Computed values

C diffusion away from the bulk at the Sc-terminated ScSi(010) surface, axes c < a < b, 1.7 C atoms/nm², from its most stable site 2.15 to 4.3 Å deep to that up to 2.15 Å deep by RPBE + harmonic transition-state theory on rescaled rev-vdW-DF2 geometries and vibrations (remark: not checked against measurements; run without spin, though it may be magnetic) -> common logarithm of the first-order rate constant (s⁻¹) at 200 °C -3.0, common logarithm of the first-order rate constant (s⁻¹) at 300 °C -0.2, common logarithm of the first-order rate constant (s⁻¹) at 400 °C 1.8
amorphous hydrogenated silicon-rich nitride (SiN:H) with 13 atomic percent hydrogen (simulation cell Si52N56H16), reaction Si-H + NH3 → Si-NH2 + H2 of one molecule with one Si-H bond, at one 1.49 Å Si–H bond selected for a low transition-state energy, attacked Si coordinated by 2 H and 2 N, leaving H by 1 Si by transition-state theory on r2SCAN+rVV10 (remark: not checked against measurements; the glass is a bond-switching model; other bonds change too; may be several orders of magnitude too high; no tunnelling or back reaction) -> log10 of the rate constant in s⁻¹ from the pre-reaction complex at 25 °C -3.1, log10 per-bond rate (s⁻¹, equilibrated with 1 bar of gas, 25 °C) -7.4
H diffusion into the Si/Ti-terminated TiSi(210) surface, axes b < c < a, 1.0 H atoms/nm², from its most stable site on the surface to that up to 2.15 Å deep, no tunneling by RPBE + harmonic transition-state theory on rescaled rev-vdW-DF2 geometries and vibrations (remark: not checked against measurements) -> common logarithm of the first-order rate constant (s⁻¹) at 200 °C 7.4, common logarithm of the first-order rate constant (s⁻¹) at 300 °C 8.4, common logarithm of the first-order rate constant (s⁻¹) at 400 °C 9.1